Q: What does DFT-LDA give for Y/Mo co-substituted Pca2₁ ZrO2 (Y on 6.25% of cation sites, Mo on 3.12% of cation sites) (stress-free, one quasi-random Zr29Y2MoO64 cell, single domain, axis 1 the long one and 3 along the polarization as counted from fluorite) (remark: not checked against measurements)?
A: The elastic constant C11 is 380 GPa, the elastic constant C22 is 379 GPa, the elastic constant C33 is 360 GPa, the elastic constant C23 is 129 GPa, the elastic constant C13 is 123 GPa and the elastic constant C12 is 156 GPa.

Q: What does hybrid DFT (HSE06) give for wurtzite Al0.67Sc0.33N with Ca on 4.17% of the cation sites and Hf on 4.17% of the cation sites (stress-free, one quasi-random Al28Sc16Hf2Ca2N48 cell, single domain) (remark: not checked against measurements)?
A: The elastic constant C11 is 288 GPa, the elastic constant C12 is 146 GPa, the elastic constant C13 is 133 GPa, the elastic constant C33 is 190 GPa and the elastic constant C44 is 98 GPa.